Simulation summary

Within RPBE on rescaled r2SCAN geometries, (100) cleavage through a layer of substitutional Mg on Cu sites in copper (Cu) in Fm-3m, No. 225 (3.92 Mg atoms/nm² (1 per 4 primitive surface cells), charge-neutral supercell, cleaved between atomic layers 1.79 Å apart) (remark: the same calculation in r2SCAN missed its lab check) is found to have a change in relaxed ideal work of fracture per Mg atom (energy at the new surface minus that in the bulk, negative if embrittling) of -0.43 eV and a relative change in relaxed work of separation with respect to the pure crystal of -10.3 %.